Simulation summary

Calculations on MoSSe in P-6m2 (-0.5% uniaxial strain along [0001]) with PBE+D3(BJ) yield a theoretical minimum direct energy gap of 0.858 eV.

With HSE06, we obtain for ordered KAuI1.5Br1.5 in Fmm2, No. 42 a theoretical minimum direct energy gap of 0.910 eV.

Calculations on a 2D form of gallium(II) sulfide (+1% in-plane uniaxial strain perpendicular to the shortest lattice vector, other dimensions fixed) with HSE06@PBE yield a theoretical minimum direct energy gap of 3.196 eV.

Calculations on ordered Hf0.5Zr0.5SnO4 in Pmmm, No. 47 with r²SCAN yield a theoretical minimum direct energy gap of 2.726 eV.

With mBJ, we obtain for Ga3AlSb4 in Pmm2 (+1.5% uniaxial strain along [010], other dimensions held) a theoretical minimum direct energy gap of 0.960 eV.

Calculations on ordered AlAs0.5Sb0.5 in P-4m2, No. 115 with RPBE yield a theoretical minimum direct energy gap of 0.802 eV.

With PBE, we obtain for GaIn2N3 in P-3m1 (on the lattice of AlIn2N3) a theoretical minimum direct energy gap of 0.641 eV.

With PBE0@PBE, we obtain for tin disulfide in Fd-3m, No. 227 (+0.8% strain applied along the [111] axis) a theoretical minimum direct energy gap of 2.820 eV. As measured, unstrained SnS2 (CdI2 type (C6), P-3m1) has a smallest direct gap of 2.88 eV (direct transition, optical absorption).